Computed values

When monoclinic AgAuS2 (space group C2/m) (T/K = 600) is calculated with r2SCAN+rVV10, the frequency below which heat is carried in 100 nm grains (50%) is 71 cm-1 and the frequency below which heat is carried in 100 nm grains (90%) is 249 cm-1.